Calculated properties

crystal, symmetry, method, energy separation ΔE to the next valence band [eV]
RbSmSe2, R-3m, r2SCAN+rVV10, 0.00
TlAgMoO5, C2/c, r²SCAN, 0.01
CsCl3, Pnma, r2SCAN+rVV10, 0.00
Rb2KRhF6, I4/m, r²SCAN, 0.00
Rb2TlScF6, R-3, r²SCAN, 1.64
PbHfGe2O7, C2, r²SCAN, 0.85
ordered Rb0.5Na0.5GeAs, P3m1, r2SCAN+rVV10, 0.81
C5H5NO3SZn, P2_1/c, r2SCAN+rVV10, 0.00
C13H9Cl2N5O2S, P-1, r2SCAN+rVV10, 0.08
K2Nb3Cl9, C2/m, r2SCAN+rVV10, 0.85
Rb3GaSe3, C2/m, r2SCAN+rVV10, 0.04
KYTe2, R-3m, r2SCAN+rVV10, 0.00
MgSi2B12, Pnma, r²SCAN, 0.00
C3H5ClN4O4, P2_1/c, r2SCAN+rVV10, 0.00
Li4PmHo3Te8, R-3m, r2SCAN+rVV10, 0.00
CsAsOF4, P21/c, r²SCAN, 0.00
CsHI, Immm, r2SCAN+rVV10, 0.00
Li4SiO4, Cmcm, r²SCAN, 0.02
CaGeSe2, Pmc2_1, r²SCAN, 0.04
C17H23Cl2N3O2Zn, P1, r2SCAN+rVV10, 0.10
ReSbOF10, Cmmm, r2SCAN+rVV10, 0.00
Na2BiInBr6, R3, r2SCAN+rVV10, 1.26
YInGa2Cl6, R3, r2SCAN+rVV10, 0.36
Li6Ge2O7, P2_1/c, r²SCAN, 0.00